DFT results

WC gives Pd₇Cd (space group Fm-3m) a V/N of 15.1 Å³ per atom.
DFT (PBEsol) predicts that NaAg3HfS4 (space group Imm2) has a V/N of 25.3 Å³ per atom.
DFT (PBEsol) predicts that ScRuZn₅ (space group P4/mmm) ((001) plane strained biaxially by -1.2%) has a V/N of 16.2 Å³ per atom.
DFT-LDA gives Al₃B₃N₅P (space group Cm) a V/N of 11.6 Å³ per atom.
r2SCAN+D3(BJ) gives Ga₇AlTe₃Se₅ (space group P3m1) a V/N of 26.7 Å³ per atom.
r2SCAN meta-GGA predicts that Sn₄Zn₄SeSTe₆ (space group P-1) has a V/N of 27.0 Å³ per atom.
HSE06+D3 predicts that C₃Se₈ (space group P-1) (at 1 GPa) has a V/N of 23.1 Å³ per atom.
PET-OMat-S (machine-learned potential) gives Mo₂Ti₃Hf₂N₇ (space group R3m) a V/N of 10.3 Å³ per atom.